According to HISS, interstitial H near the interface of amorphous Al2O3 on SnO(001) (0.0 Å into the SnO from interface 1, bonded to 1 O at charge +1, bonded to 1 Sn at charge -1) (remark: one site in one model; one charge is only metastable; includes a wider rearrangement of the stack; the H stays a proton, with its electrons on the stack's own atoms; the same calculation in HSE06 missed its lab check) has a transition level above valence band of SnO (+1/0) of 0.80 eV.